First-principles data

mBEEF gives cubic O₃PbSn (space group No. 227) a N(E) within ~0.4 eV of EF of 0.692 states/eV per atom.